(101) BaRh2Ge2 surface (space group I4/mmm, No. 139), film thickness 7.9 Å by BEEF-vdW => DOS within ~0.2 eV of EF 0.696 states/eV per atom
La4Te2SeS5 (space group P1) by PET-OMAD-S (machine-learned potential) => E_f -1.55 eV atom⁻¹
TiMo3Ga2C2 (space group P3m1), (11-20) surface, 7.6 Å film by PBEsol => WF 3.94 eV
Sc2GaAlN4 (space group P2/m, No. 10), indium substitutional on aluminum, 1/4 substitution by DSH => calculated max. energy gap near EF 2.894 eV, calculated energy gap between occupied and unoccupied states 2.894 eV
MgCdCuZn3O6 (space group P3, No. 143) by r²SCAN => atomic volume 12.4 Å3/atom
YFeSi (space group P4/nmm), (100) surface, 12.0 Å film by BEEF-vdW => DOS within ~0.2 eV of EF 0.871 states/eV per atom, spin polarization ratio near the Fermi energy -33.27 %, maximum local spin moment 1.530 μB
Ge7S3Se2Te2 (space group P1, No. 1), arsenic substitutional on tellurium (site 2 of 2), 1/4 substitution by WC (remark: doubtful: it includes the strain energy of another functional's geometry) => substitution energy E_sub 0.29 eV
NiCu3 (space group R-3m, No. 166) by PBEsol => cell length a 2.496 Å, c-axis lattice parameter 49.02 Å, theoretical density 9.392 g/cm3, mean nearest-neighbour distance 2.485 Å, separation of the closest pair of atoms 2.478 Å